DFT results

Task: estimate the r²SCAN-D4//ωB97X-D3(BJ) result for the gas-phase oxidative addition Pt(CH3)2(cod) + HCl → PtH(CH3)2(cod)Cl (cod: 1,5-cyclooctadiene) (remark: the same calculation in ωB97M-V missed its lab check on activation energies).
Answer: enthalpy of the singlet transition state relative to the separated reactants at 298 K 82.1 kJ/mol